Relaxed structures from a DFT study of an O vacancy near the interface of SiO2 on relaxed Si0.25Ge0.75(001)

They can include metastable forms and reference structures, such as a clean host or a free molecule. Learned potentials proposed many of the starting structures, and made any amorphous part.

A periodic cell (Ge70H4O71Si66, charge +1, net moment 1 μB), relaxed in r2SCAN:
211
Lattice="11.2212 0 0 0 11.2212 0 0.0683 0.5976 30.4881" pbc="T T T"
O 10.616 5.569 0.122
O 11.195 0.385 0.321
Ge 6.662 1.182 0.442
O 5.376 9.316 0.405
O 3.57 11.135 0.43
Ge 1.7 7.451 0.481
Si 4.815 4.844 0.675
Si 6.706 6.407 0.711
Si 10.129 10.432 0.746
Si 1.003 1.56 0.831
Si 9.655 4.512 0.892
Si 5.885 8.405 1.676
Si 2.779 0.397 1.813
Ge 5.678 2.95 1.895
Ge 2.923 5.828 1.857
Ge 0.109 8.683 1.928
Ge 8.357 0.208 1.97
Ge 11.044 3.059 2.148
Ge 8.324 5.774 2.322
Ge 4.192 1.626 3.315
Ge 1.47 4.431 3.329
Ge 4.307 7.284 3.262
Ge 7.066 9.845 3.281
Ge 1.581 10.049 3.299
Ge 9.876 7.303 3.397
Ge 9.694 1.599 3.507
Ge 7.017 4.205 3.563
Ge 0.036 0.147 4.748
Ge 5.604 0.101 4.679
Si 2.917 8.635 4.736
Si 2.839 3.019 4.756
Ge 0.038 5.811 4.777
Ge 5.572 5.766 4.782
Si 8.477 8.63 4.812
Si 8.427 2.95 4.989
Ge 1.442 1.606 6.127
Ge 1.482 7.238 6.122
Ge 7.07 7.177 6.134
Si 4.239 9.982 6.14
Ge 6.998 1.496 6.194
Si 4.186 4.374 6.167
Si 9.862 4.39 6.188
Si 9.858 9.986 6.166
Ge 5.634 8.596 7.547
Ge 2.849 0.158 7.551
Ge 0.029 2.989 7.576
Ge 5.587 2.966 7.572
Ge 2.825 5.778 7.575
Ge 8.459 5.768 7.587
Ge 0.029 8.6 7.574
Ge 8.464 11.346 7.595
Ge 4.203 1.574 9.022
Ge 9.844 1.575 8.999
Ge 7.052 4.334 8.997
Ge 1.441 4.359 9.009
Ge 4.226 7.197 8.984
Ge 9.835 7.193 9.013
Ge 1.458 9.973 9.009
Ge 7.051 9.952 9.006
Si 2.837 2.986 10.422
Si 8.469 2.959 10.408
Ge 5.605 5.75 10.405
Ge 11.219 5.735 10.426
Si 2.855 8.579 10.417
Si 8.43 8.581 10.412
Ge 0.023 11.371 10.438
Ge 5.634 11.368 10.43
Ge 1.462 1.597 11.824
Ge 7.081 1.585 11.814
Si 9.825 4.317 11.796
Si 4.203 4.356 11.789
Ge 1.454 7.144 11.783
Ge 7.023 7.181 11.79
Si 4.237 9.949 11.784
Si 9.803 9.949 11.759
Ge 11.174 8.527 13.119
Ge 5.645 3.037 13.189
Ge 2.819 5.698 13.249
Ge 8.418 5.713 13.157
Ge 5.581 8.56 13.236
Ge 8.475 11.339 13.22
Ge 2.902 11.368 13.19
Ge 11.24 2.992 13.254
Ge 1.387 9.931 14.453
Ge 4.339 1.585 14.616
Ge 9.826 7.061 14.575
Ge 7.081 9.899 14.638
Ge 9.834 1.578 14.662
Ge 6.991 4.457 14.69
Ge 4.139 7.161 14.682
Ge 1.444 4.316 14.78
Si 8.407 3.013 15.986
Si 8.504 8.477 15.978
Si 2.646 8.557 15.962
Ge 0.075 11.323 15.984
Si 2.9 2.85 16.097
Ge 5.751 11.358 16.059
Ge 11.199 5.774 16.177
Ge 5.584 5.897 16.187
Si 10.304 9.479 17.131
Ge 3.755 10.337 17.063
Si 2.033 0.836 17.158
Si 0.799 7.785 17.289
Si 7.237 1.564 17.382
Si 4.312 4.268 17.442
Ge 9.838 4.168 17.541
Si 7.071 7.346 17.517
H 10.86 3.11 17.982
O 8.518 0.916 18.217
O 3.341 5.094 18.52
O 7.678 6.235 18.536
O 6.514 8.561 18.488
H 3.948 9.971 18.53
Si 5.567 2.621 18.66
O 9.875 9.896 18.669
O 1.855 0.791 18.818
O 4.381 1.504 18.896
O 0.917 7.622 18.937
Si 8.78 5.375 19.357
Si 9.039 11.103 19.352
O 0.896 5.106 19.58
Si 2.983 1.537 19.718
Si 2.415 4.603 19.76
O 2.41 3.021 19.862
O 9.9 6.421 19.913
Si 0.289 6.556 19.985
Si 6.671 9.237 19.959
O 7.68 10.496 19.993
O 6.045 3.031 20.166
O 10.012 0.63 20.422
O 5.221 9.746 20.498
O 8.041 4.643 20.622
O 7.228 8.149 21.034
O 5.554 5.41 21.14
O 3.293 0.961 21.175
Si 6.582 4.148 21.216
O 2.951 5.156 21.168
O 3.987 7.544 21.18
O 0.731 6.941 21.478
Si 4.179 6.031 21.706
Si 4.422 9.008 21.711
Si 10.627 11.461 21.882
O 10.117 9.947 22.108
O 1.011 11.462 22.086
O 3.125 9.813 22.207
Si 2.599 11.342 22.358
Si 6.98 8.147 22.639
O 5.51 8.797 22.918
O 10.036 1.259 22.978
Si 0.4 6.728 23.038
O 7.077 6.617 23.123
O 4.134 5.992 23.318
O 11.005 5.273 23.405
O 10.415 7.705 23.424
O 8.082 9.001 23.441
Si 9.688 9.119 23.418
Si 6.466 3.205 23.462
O 7.714 2.203 23.709
O 3.094 0.666 23.798
O 5.169 2.282 23.83
O 1.747 7.007 23.893
Si 9.217 1.922 24.194
O 6.486 4.475 24.5
Si 3.103 6.378 24.509
O 9.883 3.306 24.633
Si 7.175 5.943 24.592
Si 10.127 4.882 24.714
O 10.178 9.845 24.739
Si 4.136 1.451 24.769
O 8.743 5.706 24.899
O 2.768 5.039 25.331
O 9.248 0.943 25.487
O 3.834 7.442 25.477
O 6.458 6.979 25.631
O 3.28 2.499 25.65
Si 10.159 10.907 25.918
O 4.851 11.668 25.852
O 11.015 5.189 26.023
O 0.491 11.311 26.152
Si 3.279 3.931 26.374
Si 5.158 7.641 26.39
O 5.212 9.222 26.772
O 4.729 4.303 26.984
O 2.874 10.538 27.134
Si 4.497 10.655 27.089
O 9.582 10.192 27.255
Si 1.436 11.188 27.458
O 2.311 3.899 27.649
Si 10.798 5.106 27.608
O 5.046 6.803 27.779
O 9.297 5.608 27.974
O 1.554 1.442 28.063
O 11.046 3.587 28.164
Si 5.282 5.244 28.168
O 6.841 4.827 28.304
O 0.643 6.128 28.292
Si 1.304 2.968 28.472
O 0.67 10.233 28.527
Si 10.336 9.757 28.613
O 4.956 11.185 28.586
O 10.369 8.176 28.907
Si 8.111 5.469 29.054
Si 0.213 7.101 29.516
O 4.555 5.013 29.602
H 7.421 2.361 29.703
O 7.58 6.87 29.733
O 9.563 10.477 29.837
O 1.613 3.04 30.055
Si 5.07 11.349 30.217
O 8.682 4.503 30.251
H 2.774 9.07 30.443

A periodic cell (Ge70H4O71Si66), relaxed in r2SCAN:
211
Lattice="11.2212 0 0 0 11.2212 0 0.0683 0.5976 30.4881" pbc="T T T"
O 10.611 5.564 0.124
O 11.2 0.381 0.319
O 5.379 9.317 0.416
O 3.571 11.137 0.436
Ge 6.667 1.185 0.462
Ge 1.702 7.449 0.507
Si 4.818 4.845 0.693
Si 6.703 6.41 0.728
Si 1.006 1.555 0.844
Si 10.134 10.431 0.764
Si 9.653 4.511 0.913
Si 5.887 8.403 1.69
Si 2.78 0.399 1.824
Ge 5.68 2.951 1.908
Ge 2.93 5.826 1.874
Ge 0.111 8.686 1.943
Ge 8.364 0.205 1.982
Ge 11.048 3.055 2.153
Ge 8.323 5.775 2.334
Ge 4.195 1.622 3.329
Ge 1.473 4.427 3.346
Ge 4.317 7.282 3.282
Ge 7.066 9.844 3.296
Ge 1.589 10.05 3.317
Ge 9.879 7.302 3.416
Ge 9.702 1.595 3.525
Ge 7.02 4.204 3.583
Ge 5.607 0.1 4.686
Si 2.922 8.635 4.743
Ge 0.039 0.145 4.756
Si 2.841 3.016 4.763
Ge 0.042 5.808 4.783
Ge 5.578 5.756 4.793
Si 8.483 8.63 4.819
Si 8.435 2.947 4.994
Ge 1.444 1.603 6.141
Ge 1.484 7.237 6.136
Ge 7.073 7.177 6.146
Ge 7.002 1.497 6.205
Si 4.186 4.372 6.183
Si 9.867 4.389 6.203
Si 4.242 9.982 6.154
Si 9.859 9.986 6.181
Ge 5.638 8.596 7.547
Ge 2.852 0.158 7.553
Ge 0.032 2.988 7.578
Ge 5.591 2.963 7.571
Ge 2.825 5.776 7.575
Ge 8.464 5.767 7.588
Ge 0.031 8.598 7.574
Ge 8.467 11.348 7.595
Ge 4.206 1.574 9.029
Ge 9.848 1.574 9.008
Ge 7.056 4.333 9.004
Ge 1.443 4.358 9.018
Ge 4.229 7.195 8.99
Ge 9.837 7.192 9.021
Ge 1.46 9.972 9.017
Ge 7.056 9.951 9.012
Si 2.841 2.986 10.418
Si 8.473 2.96 10.404
Ge 5.607 5.747 10.399
Ge 11.219 5.732 10.423
Si 2.86 8.578 10.412
Si 8.434 8.581 10.408
Ge 0.025 11.368 10.435
Ge 5.637 11.367 10.424
Ge 1.465 1.597 11.825
Ge 7.084 1.584 11.813
Si 9.827 4.316 11.8
Si 4.206 4.355 11.791
Ge 1.456 7.144 11.784
Ge 7.026 7.179 11.789
Si 4.24 9.95 11.786
Si 9.806 9.947 11.762
Ge 11.178 8.526 13.113
Ge 5.648 3.035 13.181
Ge 11.244 2.99 13.248
Ge 2.822 5.697 13.241
Ge 8.42 5.713 13.152
Ge 5.585 8.559 13.229
Ge 8.478 11.339 13.215
Ge 2.905 11.367 13.185
Ge 1.388 9.931 14.452
Ge 4.342 1.586 14.613
Ge 9.829 7.061 14.573
Ge 7.083 9.899 14.636
Ge 9.836 1.578 14.658
Ge 6.993 4.454 14.686
Ge 4.142 7.161 14.678
Ge 1.448 4.315 14.775
Si 8.408 3.01 15.982
Si 8.508 8.478 15.976
Si 2.648 8.555 15.958
Ge 0.076 11.325 15.982
Si 2.902 2.85 16.095
Ge 5.754 11.357 16.055
Ge 11.206 5.775 16.171
Ge 5.587 5.896 16.182
Si 10.309 9.48 17.128
Ge 3.756 10.336 17.059
Si 2.034 0.836 17.156
Si 0.802 7.783 17.287
Si 7.239 1.561 17.38
Si 4.316 4.266 17.438
Ge 9.84 4.169 17.532
Si 7.075 7.343 17.511
H 10.859 3.113 17.987
O 8.516 0.917 18.23
O 3.35 5.087 18.531
O 7.681 6.239 18.543
O 6.517 8.557 18.49
H 3.946 9.973 18.529
Si 5.572 2.622 18.654
O 9.883 9.897 18.672
O 1.859 0.791 18.821
O 4.386 1.506 18.902
O 0.92 7.618 18.94
Si 8.785 5.371 19.35
Si 9.044 11.1 19.354
O 0.903 5.101 19.59
Si 2.988 1.534 19.718
Si 2.421 4.597 19.766
O 2.412 3.016 19.881
O 9.904 6.414 19.919
Si 0.292 6.552 19.984
Si 6.677 9.231 19.958
O 7.69 10.485 20.004
O 6.047 3.03 20.166
O 10.016 0.626 20.431
O 5.228 9.743 20.504
O 8.046 4.642 20.623
O 7.228 8.139 21.035
O 5.559 5.407 21.15
O 3.301 0.955 21.176
Si 6.589 4.144 21.214
O 2.955 5.153 21.177
O 3.99 7.541 21.185
O 0.732 6.937 21.482
Si 4.183 6.028 21.711
Si 4.428 9.004 21.714
Si 10.634 11.461 21.888
O 10.128 9.947 22.122
O 1.019 11.46 22.094
O 3.133 9.81 22.215
Si 2.608 11.341 22.362
Si 6.983 8.14 22.639
O 5.515 8.791 22.922
O 10.048 1.26 22.985
Si 0.406 6.725 23.041
O 7.083 6.612 23.128
O 4.139 5.992 23.324
O 11.011 5.271 23.415
O 10.421 7.703 23.43
O 8.085 8.996 23.438
Si 9.691 9.115 23.426
Si 6.475 3.202 23.464
O 7.728 2.206 23.716
O 3.104 0.666 23.802
O 5.184 2.273 23.833
O 1.753 7.007 23.895
Si 9.23 1.922 24.203
O 6.489 4.472 24.504
Si 3.108 6.378 24.515
O 9.895 3.305 24.646
Si 7.178 5.941 24.598
Si 10.134 4.884 24.727
Si 4.146 1.45 24.776
O 10.165 9.835 24.755
O 8.746 5.702 24.904
O 2.773 5.042 25.339
O 9.26 0.942 25.494
O 3.839 7.446 25.481
O 3.292 2.507 25.649
O 6.46 6.978 25.634
Si 10.164 10.9 25.931
O 4.857 11.669 25.862
O 11.017 5.198 26.036
O 0.5 11.295 26.149
Si 3.286 3.934 26.384
Si 5.162 7.642 26.398
O 5.218 9.224 26.775
O 4.735 4.308 26.992
O 2.881 10.538 27.138
Si 4.504 10.657 27.105
O 9.588 10.195 27.27
Si 1.441 11.185 27.463
Si 10.801 5.112 27.624
O 2.314 3.897 27.654
O 5.049 6.804 27.783
O 1.553 1.447 28.047
O 9.298 5.608 27.983
O 11.051 3.589 28.166
Si 5.288 5.246 28.183
O 6.848 4.831 28.307
O 0.649 6.13 28.305
Si 1.307 2.967 28.48
O 0.676 10.236 28.532
Si 10.343 9.757 28.631
O 4.962 11.184 28.597
O 10.38 8.175 28.91
Si 8.115 5.471 29.072
Si 0.221 7.101 29.536
O 4.561 5.015 29.611
H 7.42 2.352 29.712
O 7.579 6.87 29.744
O 9.568 10.475 29.85
O 1.619 3.03 30.058
Si 5.076 11.353 30.236
O 8.684 4.501 30.262
H 2.771 9.064 30.449

A periodic cell (Ge70H4O71Si66, charge +2), relaxed in r2SCAN:
211
Lattice="11.2212 0 0 0 11.2212 0 0.0683 0.5976 30.4881" pbc="T T T"
O 10.618 5.553 0.074
O 11.193 0.385 0.308
Ge 6.652 1.163 0.408
Ge 1.688 7.438 0.426
O 5.36 9.308 0.399
O 3.558 11.131 0.414
Si 4.803 4.831 0.652
Si 6.698 6.398 0.69
Si 10.123 10.43 0.71
Si 0.998 1.566 0.805
Si 9.651 4.506 0.846
Si 5.88 8.398 1.661
Si 2.776 0.394 1.795
Ge 2.911 5.824 1.829
Ge 8.351 0.204 1.947
Ge 5.679 2.938 1.871
Ge 0.108 8.673 1.892
Ge 11.035 3.063 2.127
Ge 8.33 5.769 2.293
Ge 4.299 7.275 3.236
Ge 4.198 1.619 3.293
Ge 1.471 4.424 3.302
Ge 7.075 9.836 3.26
Ge 1.579 10.037 3.266
Ge 9.882 7.294 3.365
Ge 9.694 1.592 3.477
Ge 7.028 4.196 3.529
Ge 0.045 0.141 4.728
Ge 5.615 0.095 4.666
Si 2.849 3.015 4.74
Si 2.921 8.629 4.72
Ge 0.044 5.805 4.761
Ge 5.58 5.765 4.758
Si 8.486 8.621 4.797
Si 8.433 2.945 4.973
Ge 1.458 1.594 6.106
Si 4.206 4.365 6.144
Ge 1.497 7.226 6.101
Ge 7.084 7.164 6.113
Si 4.254 9.97 6.12
Si 9.876 9.975 6.143
Ge 7.018 1.483 6.174
Si 9.877 4.378 6.167
Ge 2.872 0.149 7.543
Ge 5.653 8.586 7.542
Ge 0.05 2.979 7.568
Ge 5.61 2.962 7.563
Ge 2.848 5.77 7.568
Ge 8.475 5.759 7.579
Ge 0.049 8.591 7.566
Ge 8.486 11.334 7.587
Ge 4.24 1.56 9.003
Ge 9.873 1.559 8.987
Ge 1.47 4.345 8.996
Ge 7.079 4.322 8.99
Ge 4.251 7.183 8.974
Ge 9.861 7.178 8.996
Ge 7.08 9.937 8.995
Ge 1.487 9.958 8.996
Si 8.501 2.945 10.41
Si 2.879 2.975 10.413
Ge 0.026 5.726 10.425
Ge 5.635 5.743 10.413
Si 2.883 8.566 10.423
Si 8.463 8.567 10.412
Ge 0.06 11.358 10.439
Ge 5.668 11.357 10.432
Ge 1.524 1.572 11.806
Ge 7.121 1.568 11.814
Si 4.238 4.341 11.789
Si 9.865 4.299 11.794
Ge 1.485 7.128 11.784
Ge 7.06 7.172 11.791
Si 4.275 9.934 11.781
Si 9.847 9.928 11.755
Ge 11.217 8.516 13.143
Ge 0.099 2.975 13.235
Ge 5.682 3.019 13.197
Ge 8.447 5.694 13.163
Ge 5.623 8.559 13.25
Ge 8.526 11.321 13.224
Ge 2.954 11.354 13.21
Ge 2.852 5.683 13.258
Ge 1.448 9.911 14.479
Ge 9.944 1.542 14.625
Ge 4.398 1.566 14.639
Ge 9.858 7.037 14.576
Ge 7.025 4.433 14.701
Ge 4.173 7.153 14.678
Ge 7.122 9.902 14.655
Ge 1.5 4.286 14.797
Si 8.539 3.005 15.907
Si 2.703 8.54 16
Si 8.534 8.456 15.98
Ge 0.143 11.296 16.024
Si 2.973 2.829 16.135
Ge 5.813 11.366 16.11
Ge 11.237 5.744 16.175
Ge 5.589 5.88 16.193
Si 10.358 9.418 17.126
Ge 3.821 10.326 17.1
Si 2.11 0.825 17.207
Si 7.496 1.483 17.297
Si 0.834 7.739 17.299
Ge 9.872 4.155 17.544
Si 4.272 4.328 17.519
Si 7.063 7.341 17.504
O 8.758 0.691 17.981
H 10.888 3.097 17.995
O 3.145 5.166 18.427
O 6.855 2.355 18.505
O 7.628 6.182 18.486
O 6.51 8.541 18.487
H 4.014 9.979 18.568
O 9.957 9.733 18.699
O 1.97 0.778 18.866
O 0.835 7.594 18.95
Si 5.487 2.982 19.107
O 4.456 1.707 19.232
Si 8.703 5.316 19.332
Si 9.129 11 19.277
O 0.749 5.111 19.604
Si 2.286 4.665 19.718
Si 2.953 1.632 19.832
O 2.287 3.083 19.823
O 9.769 6.39 19.946
Si 6.683 9.27 19.935
O 7.702 10.521 19.873
Si 0.157 6.565 20.009
O 10.056 0.566 20.355
O 7.887 4.518 20.507
O 5.243 9.809 20.476
Si 6.363 4.093 21.05
O 7.242 8.224 21.046
O 2.879 5.234 21.094
O 5.479 5.471 21.14
O 3.952 7.616 21.098
O 3.136 1.126 21.331
O 0.612 6.966 21.493
Si 4.097 6.11 21.658
Si 4.405 9.062 21.66
Si 10.556 11.408 21.863
O 3.105 9.868 22.134
O 10.006 9.903 22.076
O 0.92 11.381 22.163
Si 2.509 11.346 22.421
Si 6.939 8.188 22.644
O 9.907 1.229 22.898
O 5.457 8.822 22.889
Si 0.276 6.714 23.049
O 7.04 6.65 23.089
O 4.017 6.087 23.266
Si 6.332 3.159 23.357
O 10.884 5.248 23.367
O 10.279 7.673 23.446
Si 9.612 9.117 23.425
O 8.003 9.042 23.502
O 7.616 2.212 23.634
O 5.066 2.216 23.774
O 2.996 0.585 23.89
O 1.613 6.987 23.92
Si 9.11 1.892 24.128
O 6.331 4.468 24.348
Si 7.066 5.909 24.524
Si 3.001 6.385 24.49
O 9.814 3.249 24.589
Si 10.02 4.83 24.677
O 10.2 9.858 24.701
Si 4.076 1.412 24.779
O 8.613 5.61 24.884
O 2.735 5.004 25.272
O 9.139 0.903 25.417
O 3.72 7.429 25.491
O 6.34 6.922 25.582
O 3.248 2.477 25.664
Si 10.106 10.92 25.88
O 4.839 11.658 25.852
O 10.928 5.15 25.974
O 0.417 11.383 26.145
Si 3.245 3.927 26.345
Si 5.072 7.616 26.365
O 5.147 9.197 26.745
O 4.695 4.304 26.956
O 2.825 10.559 27.096
Si 4.452 10.636 27.066
O 9.538 10.188 27.217
Si 1.391 11.214 27.426
O 2.276 3.92 27.624
Si 10.754 5.102 27.563
O 4.994 6.798 27.772
O 9.26 5.611 27.949
O 1.53 1.454 28.066
Si 5.243 5.239 28.145
O 11.018 3.6 28.157
O 0.601 6.146 28.216
O 6.803 4.823 28.291
Si 1.279 2.985 28.451
O 0.633 10.24 28.486
Si 10.301 9.763 28.572
O 4.917 11.149 28.571
O 10.335 8.185 28.892
Si 8.079 5.465 29.026
Si 0.188 7.1 29.457
O 4.528 4.998 29.588
H 7.418 2.351 29.677
O 7.559 6.868 29.713
O 9.542 10.491 29.806
O 1.597 3.059 30.039
O 8.657 4.502 30.227
Si 5.049 11.33 30.19
H 2.771 9.059 30.408

A periodic cell (Ge70H4O71Si66, charge +2), relaxed in HSE06:
211
Lattice="11.2212 0 0 0 11.2212 0 0.0683 0.5976 30.4881" pbc="T T T"
O 10.543 5.553 0.056
O 11.131 0.335 0.352
Ge 6.671 1.169 0.523
Ge 1.653 7.425 0.487
O 5.35 9.286 0.483
O 3.56 11.123 0.458
Si 4.791 4.798 0.712
Si 6.663 6.363 0.716
Si 0.959 1.497 0.838
Si 10.078 10.393 0.834
Si 9.621 4.489 0.871
Si 5.876 8.35 1.723
Si 2.748 0.376 1.835
Ge 5.663 2.928 1.942
Ge 2.895 5.802 1.854
Ge 0.089 8.651 1.959
Ge 8.339 0.187 2.05
Ge 11.031 3.045 2.119
Ge 8.303 5.745 2.307
Ge 4.167 1.597 3.337
Ge 1.454 4.402 3.329
Ge 4.293 7.244 3.276
Ge 7.048 9.801 3.324
Ge 1.577 10.021 3.317
Ge 9.855 7.267 3.41
Ge 9.703 1.596 3.529
Ge 7.015 4.185 3.583
Ge 0.036 0.131 4.744
Si 2.916 8.613 4.734
Ge 5.585 11.292 4.68
Si 2.824 3.001 4.755
Ge 5.568 5.734 4.781
Ge 0.028 5.782 4.767
Si 8.478 8.599 4.825
Si 8.433 2.939 4.994
Ge 1.437 1.586 6.13
Ge 1.474 7.217 6.111
Ge 7.061 7.152 6.138
Si 4.23 9.96 6.148
Ge 6.992 1.476 6.179
Si 4.176 4.354 6.163
Si 9.863 4.376 6.196
Si 9.858 9.971 6.161
Ge 5.586 2.949 7.538
Ge 2.823 5.765 7.546
Ge 0.033 8.587 7.547
Ge 5.636 8.582 7.528
Ge 2.848 11.365 7.536
Ge 0.03 2.976 7.56
Ge 8.462 5.751 7.574
Ge 8.465 11.335 7.564
Ge 4.209 1.566 8.999
Ge 9.844 1.562 8.977
Ge 7.054 4.308 8.972
Ge 1.445 4.353 8.987
Ge 4.226 7.183 8.961
Ge 9.838 7.189 8.991
Ge 7.061 9.94 8.982
Ge 1.459 9.958 8.991
Si 8.468 2.94 10.373
Si 2.85 2.988 10.377
Ge 5.622 5.741 10.353
Ge 11.222 5.729 10.385
Si 2.864 8.568 10.379
Si 8.446 8.583 10.378
Ge 0.027 11.363 10.396
Ge 5.646 11.361 10.384
Si 9.818 4.313 11.742
Si 4.226 4.354 11.736
Ge 1.455 7.144 11.747
Ge 7.043 7.173 11.743
Si 4.251 9.945 11.732
Si 9.816 9.95 11.731
Ge 1.468 1.6 11.767
Ge 7.096 1.555 11.792
Ge 5.66 3.031 13.125
Ge 8.443 5.721 13.11
Ge 11.192 8.545 13.079
Ge 2.916 11.371 13.108
Ge 11.229 2.99 13.171
Ge 2.846 5.699 13.173
Ge 5.611 8.564 13.168
Ge 8.495 11.315 13.21
Ge 1.411 9.964 14.398
Ge 4.351 1.572 14.533
Ge 9.854 7.074 14.537
Ge 9.861 1.583 14.622
Ge 7.019 4.444 14.624
Ge 4.153 7.194 14.596
Ge 7.102 9.847 14.632
Ge 1.447 4.316 14.655
Si 8.426 3.013 15.944
Si 2.702 8.613 15.884
Ge 0.101 11.332 15.948
Si 2.834 2.805 15.95
Si 8.526 8.413 16.017
Ge 5.775 11.364 15.983
Ge 0.107 5.852 16.075
Ge 5.55 5.861 16.078
Ge 3.804 10.367 17.028
Si 2.07 0.833 17.133
Si 10.331 9.493 17.107
Si 4.18 4.247 17.219
Si 0.896 7.871 17.229
Si 7.22 1.568 17.318
Ge 9.963 4.238 17.355
Si 6.98 7.266 17.496
H 10.923 3.225 17.999
O 8.444 0.956 18.263
Si 5.534 2.758 18.419
O 3.26 5.056 18.367
O 6.482 8.43 18.544
H 4 9.999 18.497
O 9.922 9.97 18.638
O 7.475 6.046 18.744
O 1.972 0.825 18.801
O 1.133 7.778 18.887
O 4.461 1.766 19.159
Si 9.102 5.477 19.213
Si 9.026 11.117 19.329
O 6.223 3.678 19.61
O 10.009 6.74 19.634
Si 2.407 4.66 19.678
O 0.934 5.311 19.682
Si 2.96 1.676 19.752
O 2.215 3.093 19.821
Si 0.396 6.814 19.939
Si 6.676 9.193 19.965
O 7.701 10.422 19.957
Si 6.805 5.073 20.066
O 9.96 0.642 20.446
O 5.237 9.732 20.497
O 8.343 4.862 20.558
O 3.17 5.133 21.011
O 5.717 5.789 20.965
O 7.229 8.116 21.06
O 3.158 1.128 21.248
O 3.894 7.616 21.293
O 0.637 7.229 21.472
Si 4.263 6.094 21.642
Si 4.42 9.075 21.737
Si 10.546 11.484 21.908
O 3.143 9.925 22.192
O 10.014 9.986 22.161
O 0.924 11.471 22.174
Si 2.526 11.409 22.375
Si 6.955 8.094 22.655
O 5.537 8.853 22.919
O 9.905 1.287 22.989
Si 0.504 6.947 23.054
O 4.247 5.841 23.238
O 6.911 6.567 23.184
O 11.003 5.535 23.367
O 8.149 8.75 23.477
Si 9.684 9.199 23.52
O 10.769 8.046 23.725
O 3.031 0.675 23.84
O 1.946 6.976 23.761
O 7.726 2.022 24.264
Si 9.391 1.991 24.321
O 5.139 2.227 24.25
O 9.79 3.519 24.318
Si 3.235 6.294 24.437
Si 6.495 2.95 24.451
Si 10.155 5.041 24.645
O 6.592 4.481 24.689
Si 7.216 6.041 24.669
O 9.747 10.162 24.77
O 8.787 5.881 24.867
Si 3.936 1.331 24.984
O 2.857 4.991 25.3
O 3.958 7.379 25.38
O 9.776 1.282 25.706
O 3.08 2.435 25.748
O 6.525 7.003 25.751
O 10.993 5.132 25.999
Si 10.238 10.974 26.034
O 4.686 11.558 26.006
O 0.624 10.903 26.162
Si 3.198 3.893 26.428
Si 5.151 7.579 26.455
O 5.168 9.135 26.9
O 4.686 4.127 27.023
Si 4.466 10.551 27.296
O 9.565 10.345 27.354
O 2.865 10.417 27.436
Si 10.737 5.103 27.598
Si 1.413 11.081 27.576
O 2.206 3.921 27.667
O 4.939 6.647 27.749
O 1.397 1.432 27.882
O 9.221 5.58 27.913
O 10.968 3.586 28.153
Si 5.244 5.115 28.2
O 0.566 6.151 28.242
O 6.817 4.752 28.252
Si 1.205 2.925 28.447
Si 10.261 9.783 28.713
O 0.592 10.277 28.701
O 5.033 11.155 28.686
O 10.317 8.187 28.857
Si 8.065 5.427 29.039
Si 0.155 7.11 29.495
O 4.555 4.905 29.634
H 7.407 2.3 29.745
O 7.491 6.807 29.702
O 9.457 10.42 29.945
O 1.564 2.902 30.003
O 8.655 4.469 30.216
Si 5.091 11.336 30.335
H 2.722 9.035 30.418
